beta-silicon nitride in P6$_{3}$/m, #176, silicon–vacancy complex (Si$_{\mathrm{N}}$–V$_{\mathrm{N}}$), charge -1, spin 1/2, on the N site with 3 Si at a mean 1.74 Å and the N site with 3 Si at a mean 1.74 Å, about C1 symmetry, nucleus: N with 3 Si at 1.71 to 1.76 Å, 1.76 Å from the atom with the most spin
functional: DFT-HSE06
remark: this charge is never the stable one
¹⁴N HFC principal value A$_{ii}$ (lowest in magnitude): 4.52 MHz
intermediate-magnitude principal value of the ¹⁴N hyperfine tensor: 4.78 MHz
largest-magnitude principal component of the nitrogen-14 hyperfine interaction: 8.06 MHz
core spin-polarisation contribution to the ¹⁴N Fermi contact term: -0.74 MHz